Zn3Ni2Rh [P4/mmm] was studied in DFT-r2SCAN, where its c-axis resistivity scaling figure of merit (ρ0λ) equals 20.98 10⁻¹⁶ Ω m². Within DFT-r2SCAN, SnZnCa [P6_3/mmc] is found to have a c-axis resistivity scaling figure of merit (ρ0λ) of 470.8 10⁻¹⁶ Ω m². Within DFT-PBEsol, InCu5 [R32] is found to have a c-axis resistivity scaling figure of merit (ρ0λ) of 7.446 10⁻¹⁶ Ω m². SnZnCa2N [P4/mmm] (in the unit cell of Ca2MgSnN) was studied in DFT-r2SCAN, where its c-axis resistivity scaling figure of merit (ρ0λ) equals 11.30 10⁻¹⁶ Ω m². Cu3NiMg2 [R-3m] (in the unit cell of Mg2IrCu3) was studied in DFT-PBEsol (remark: doubtful: two programs disagree under PBEsol), where its c-axis resistivity scaling figure of merit (ρ0λ) equals 26.32 10⁻¹⁶ Ω m². Within DFT-PBEsol, LaMo2B2N [I4/mmm] is found to have a c-axis resistivity scaling figure of merit (ρ0λ) of 12.11 10⁻¹⁶ Ω m². CoAgSn4 [P4/mmm] was studied in DFT-r2SCAN, where its c-axis resistivity scaling figure of merit (ρ0λ) equals 11.93 10⁻¹⁶ Ω m². Ba2Zn2GeSn [P-6m2] was studied in DFT-PBEsol, where its c-axis resistivity scaling figure of merit (ρ0λ) equals 134.8 10⁻¹⁶ Ω m², its νH equals 0.234, its polycrystalline P-wave velocity equals 3.719 km s⁻¹, its polycrystalline transverse sound velocity equals 2.193 km s⁻¹ and its Debye temperature ΘD from the average sound velocity equals 236.5 K. Pd3ScZn2 [P4/mmm] (in the unit cell of Mg2ScPd3) was studied in DFT-PBEsol, where its c-axis resistivity scaling figure of merit (ρ0λ) equals 9.535 10⁻¹⁶ Ω m². SrGe3Si [I4mm] was studied in DFT-r2SCAN (remark: doubtful: two programs disagree under PBEsol), where its c-axis resistivity scaling figure of merit (ρ0λ) equals 57.35 10⁻¹⁶ Ω m². Within DFT-r2SCAN, BaNiIn [P63/mmc] is found to have a c-axis resistivity scaling figure of merit (ρ0λ) of 20.79 10⁻¹⁶ Ω m². SrPtP [P63/mmc] was studied in DFT-r2SCAN (remark: doubtful), where its c-axis resistivity scaling figure of merit (ρ0λ) equals 149.6 10⁻¹⁶ Ω m². Within DFT-r2SCAN, In3MgSr [I-4m2] is found to have a c-axis resistivity scaling figure of merit (ρ0λ) of 45.77 10⁻¹⁶ Ω m². ZrNiSi [I4/mmm] was studied in DFT-r2SCAN, where its c-axis resistivity scaling figure of merit (ρ0λ) equals 8.686 10⁻¹⁶ Ω m². Ga3Cu2Y [P6/mmm] was studied in DFT-r2SCAN, where its c-axis resistivity scaling figure of merit (ρ0λ) equals 16.18 10⁻¹⁶ Ω m². NbCuAl [P4/nmm] was studied in DFT-r2SCAN, where its c-axis resistivity scaling figure of merit (ρ0λ) equals 24.31 10⁻¹⁶ Ω m². SnPd2AgAu2 [P-4m2] (in the unit cell of Au2AgIn2Sn) was studied in DFT-PBEsol, where its c-axis resistivity scaling figure of merit (ρ0λ) equals 16.86 10⁻¹⁶ Ω m². lutetium nickel borocarbide (LuNi2B2C) [I4/mmm] (ε_[001] = +1.5%, uniaxial) was studied in DFT-r2SCAN, where its c-axis resistivity scaling figure of merit (ρ0λ) equals 9.172 10⁻¹⁶ Ω m², its E_strain equals 1.973 meV/atom and its uniaxial stress σ (positive in tension) equals 4.383 GPa. IrY [P6_3/mmc] was studied in DFT-PBEsol, where its c-axis resistivity scaling figure of merit (ρ0λ) equals 5.858 10⁻¹⁶ Ω m², its νH equals 0.349, its polycrystalline P-wave velocity equals 4.034 km s⁻¹, its polycrystalline transverse sound velocity equals 1.943 km s⁻¹ and its Debye temperature ΘD from the average sound velocity equals 231.1 K. Within DFT-r2SCAN, NbTiSc2Ge2 [P-4m2] is found to have a c-axis resistivity scaling figure of merit (ρ0λ) of 27.65 10⁻¹⁶ Ω m². Within DFT-r2SCAN, Ga4CuAu [P4/mmm] is found to have a c-axis resistivity scaling figure of merit (ρ0λ) of 12.34 10⁻¹⁶ Ω m². Rh2SrB2N [I4/mmm] was studied in DFT-r2SCAN, where its c-axis resistivity scaling figure of merit (ρ0λ) equals 74.97 10⁻¹⁶ Ω m². Within DFT-r2SCAN, Rh2ScSi2 [I4/mmm] (in the unit cell of ScCu2Si2) is found to have a c-axis resistivity scaling figure of merit (ρ0λ) of 9.251 10⁻¹⁶ Ω m². Within DFT-r2SCAN, PdBaGe3 [I4mm] is found to have a c-axis resistivity scaling figure of merit (ρ0λ) of 22.05 10⁻¹⁶ Ω m².